First-principles data

compound	symmetry	expt.	functional	calculated bandgap [eV]
InGaO3	#155	InGaO3 (β-Ga2O3 type, C2/m): band gap 3.3 eV (approximate)	mTASK	3.33
ZnBeSe2	#122	-	TASK	4.05
ordered HfS0.75Se0.5Te0.75	#156	-	rVV10	0.00
Ca2C3	#12	-	HSE06	1.78